As1 C1 Ca1 N1 in R3m was studied in DFT (PBEsol) (remark: without LO-TO splitting), where its highest Γ-point phonon frequency equals 1790 cm⁻¹.